Crystal & Space group & System & Method & Remark & Formation energy [eV] \\
\hline
MnP-type PtSi & - & Si_{Pt}⁰, 32-atom host supercell, Pt-rich regime & GGA-PBEsol & - & 4.54 \\
MoSSe & Cm & neutral S vacancy (site 1 of 3), 27-atom cell, from the pure elements & PBE+D3(BJ) & - & 3.23 \\
TiSiC₂ & P3m1, trigonal & V_{Ti}⁰ (site 1 of 3), 36-atom host supercell, chemical potentials taken from the elemental phases & GGA-PBEsol & doubtful & 8.07 \\
MoN & P63/mmc & neutral Mo vacancy (site 2 of 2), 32-atom cell, Mo-rich & GGA-PBE & - & -0.09 \\
PdCs₂Cl₄ & P4/mmm, tetragonal & V_{Cl}⁰, 28-atom host supercell, chemical potentials taken from the elemental phases & GGA-PBEsol & - & 2.51 \\
Ga₄In₂P₃Sb₃ & Pmm2, orthorhombic & In_{Ga}⁰ (next to 4 P), 24-atom host supercell, chemical potentials taken from the elemental phases & SevenNet-l3i5 (machine-learned potential) & - & 0.07 \\
Ru₄NbTaTi₂ & R3̄m, rhombohedral & Ti_{Nb}⁰, 32-atom host supercell, chemical potentials taken from the elemental phases & PET-MAD-S 1.6 (machine-learned potential) & - & -1.25 \\
Pt₂Si₃ & P6₃/mmc, hexagonal & Pt_{Si}⁰ (4-fold site), 30-atom host supercell, Pt-rich regime & GGA-PBEsol & - & -0.44 \\
Cu₃AuMg₂ & R3̄m, rhombohedral & Au_{Cu}⁰, biaxially strained by -0.75% in the (0001) plane ({111} in cubic notation), cell of 24 atoms, elemental reference states & GGA-PBE & - & -0.22 \\
Co₂Ta₄N & Fd3̄m, cubic & Bᵢ⁰, 28-atom host supercell, chemical potentials taken from the elemental phases & SevenNet-0 (machine-learned potential) & - & 0.16 \\
orthorhombic OsB₂ & Pmmn, orthorhombic & V_{Os}⁰, 24-atom host supercell, B-rich regime & r²SCAN & - & 2.58 \\
HfC & I4/mmm, tetragonal & V_{Hf}⁰, (001) biaxial strain ε = -0.8%, 32-atom cell, C-rich limit & MACE-MPA-0 (machine-learned potential) & - & 6.02 \\
CrSe2 & P63/mmc & neutral Se vacancy, under +1% of biaxial strain in the (0001) plane, 24-atom cell, Se-rich & rev-vdW-DF2 & doubtful & 2.36 \\
TiTaNbC3 & Imm2 & neutral Nb-on-Ti antisite, 30-atom cell, from the pure elements & vdW-DF-cx & doubtful: it includes the strain energy of another functional's geometry & 1.07 \\
Mg8S4Se3Te & P3m1 & neutral Te interstitial, 48-atom cell, from the pure elements & PET-MAD-S 1.6 (machine-learned potential) & - & 1.93 \\
Al₂GaInN₄ & Pm, monoclinic & V_{N}⁰ (next to 3 Al and 1 Ga), 32-atom host supercell, chemical potentials taken from the elemental phases & LAK & doubtful: it includes the strain energy of another functional's geometry & 6.08 \\